DFT results

[ωB97M-V//r²SCAN+rVV10] H₂S on the bare Ge(111) (2×2) adatom–rest-atom surface, coverage 0.60 per nm², reacted: split into SH (on Ge) and H (on Ge), 1 S-H bond opened (remark: the same calculation in r2SCAN+rVV10 missed its lab check; other products may be lower): reaction energy for chemisorption from the gas, with reaction at the surface (negative = exothermic) = -2.13 eV
[HSE06-D3//r²SCAN+rVV10] HfCl₄ on GaAs(110) with every top Ga capped by one OH and every top As capped by one H, coverage 0.74 per nm², reacted: split into HfCl3 (on O) and Cl (on Ga), 1 Hf-Cl bond opened (remark: not checked against measurements; the surface is metastable, as it has a lower form; other products may be lower): reaction energy for chemisorption from the gas, with reaction at the surface (negative = exothermic) = -2.29 eV
[r²SCAN+rVV10] ClF₃ over fluorinated m-HfO₂(001) (7.6 F_br per nm²), coverage 0.95 per nm², reacted: split into F2Cl (on O) and F (on Hf), 1 Cl-F bond opened (remark: not checked against measurements; one of several forms of this termination; the surface is metastable, as it has a lower form; other products may be lower): reaction energy for chemisorption from the gas, with reaction at the surface (negative = exothermic) = -1.83 eV
[vdW-DF2] F2 adsorbed on bare Ru(0001), coverage 0.99 per nm², reacted: split into 2 × F (on Ru), 1 F-F bond opened (remark: the same calculation in r2SCAN+rVV10 missed its lab check): reaction energy for chemisorption from the gas, with reaction at the surface (negative = exothermic) = -6.21 eV
[rev-vdW-DF2//r²SCAN+rVV10] CF2 adsorbed on Si(111), with one CH3 on each top Si atom, coverage 0.87 per nm², reacted: C2H3F2 (with CH3 from the surface, on Si) (remark: not checked against measurements; other products may be lower): reaction energy for chemisorption from the gas, with reaction at the surface (negative = exothermic) = -2.03 eV
[HSE06-D3//r²SCAN+rVV10] SiH₃(NiPr₂) adsorbed on a clean amorphous InGaZnO₄ surface, coverage 0.86 per nm², reacted: split into SiC6H16N (on Ga and O) and H (on Zn), 1 Si-H bond opened (remark: not checked against measurements; one small patch, and a learned potential made the glass; other products may be lower): reaction energy for chemisorption from the gas, with reaction at the surface (negative = exothermic) = -3.01 eV
[r²SCAN+rVV10] amorphous Al₂O₃ bearing 7.2 OH per nm², with adsorbed CF₃COOH, coverage 0.90 per nm², reacted: split into C2O2F3 (on Al) and H (on O), 1 O-H bond opened (remark: not checked against measurements; one small patch, and a learned potential made the glass; the surface is metastable, as it has a lower form; other products may be lower): reaction energy for chemisorption from the gas, with reaction at the surface (negative = exothermic) = -1.76 eV
[r²SCAN+rVV10] SF₆/cubic TaN(100) adsorption system (bare surface, distorted), coverage 0.65 per nm², reacted: split into SF2 (on Ta) and 4 × F (on Ta), 4 S-F bonds opened (remark: this method missed its lab check; the thin slab distorts; the surface is metastable, as it has a lower form): reaction energy for chemisorption from the gas, with reaction at the surface (negative = exothermic) = -11.34 eV
[rev-vdW-DF2//r²SCAN+rVV10] 3-hexyne adsorbed on amorphous SiO2 with 4.1 Si-CH3 per nm², coverage 0.69 per nm², reacted: C7H13 (with CH3 from the surface, on Si) (remark: not checked against measurements; one small patch, and a learned potential made the glass; other products may be lower): reaction energy for chemisorption from the gas, with reaction at the surface (negative = exothermic) = -1.52 eV
[r²SCAN+rVV10] SiCl₄ adsorbed at the bare (101̄0) face of β-Si₃N₄, coverage 0.76 per nm², reacted: split into SiCl2 (on N) and 2 × Cl (on Si), 2 Si-Cl bonds opened (remark: not checked against measurements; other products may be lower): reaction energy for chemisorption from the gas, with reaction at the surface (negative = exothermic) = -6.64 eV
[ωB97M-V//r²SCAN+rVV10] ZnMe2 adsorbed on bare wurtzite ZnO(10-10), coverage 0.75 per nm², reacted: split into ZnCH3 (on O) and CH3 (on Zn), 1 Zn-C bond opened (remark: not checked against measurements; other products may be lower): reaction energy for chemisorption from the gas, with reaction at the surface (negative = exothermic) = -1.38 eV
[rev-vdW-DF2] Sn(OtBu)4 adsorbed on bare Cu(111), coverage 0.67 per nm², reacted: split into SnC12H27O3 (on Cu) and C4H9O (on Cu), 1 Sn-O bond opened (remark: the same calculation in r2SCAN+rVV10 missed its lab check; other products may be lower): reaction energy for chemisorption from the gas, with reaction at the surface (negative = exothermic) = -2.78 eV
[rev-vdW-DF2//r²SCAN+rVV10] HF/hydroxylated m-ZrO₂(1̄11), bridging OH density 4.5 nm⁻², coverage 0.75 per nm², reacted: split into F (on Zr) and H (on O), 1 F-H bond opened (remark: not checked against measurements; other products may be lower): reaction energy for chemisorption from the gas, with reaction at the surface (negative = exothermic) = -1.61 eV
[r²SCAN+rVV10] SiH(NMe2)3 adsorbed on bare Pt(111), coverage 0.94 per nm², reacted: split into SiC6H18N3 (on Pt) and H (on Pt), 1 Si-H bond opened (remark: this method missed its lab check; other products may be lower): reaction energy for chemisorption from the gas, with reaction at the surface (negative = exothermic) = -3.58 eV
[ωB97M-V//r²SCAN+rVV10] adsorbed XeF₂ on the Si₀.₅Ge₀.₅(100)-2×1 surface with singly Cl-terminated dimers (one Cl per dimer atom), coverage 0.82 per nm², reacted: split into Xe (unbound), F (on Ge and Si) and F (on Si), 2 Xe-F bonds opened (remark: not checked against measurements; one random arrangement of the alloy; other products may be lower): reaction energy for chemisorption from the gas, with reaction at the surface (negative = exothermic) = -5.62 eV
[vdW-DF2] ZnMe2 adsorbed on bare W(110), coverage 0.88 per nm², reacted: split into ZnCH3 (on W) and CH3 (on W), 1 Zn-C bond opened (remark: the same calculation in r2SCAN+rVV10 missed its lab check; other products may be lower): reaction energy for chemisorption from the gas, with reaction at the surface (negative = exothermic) = -1.44 eV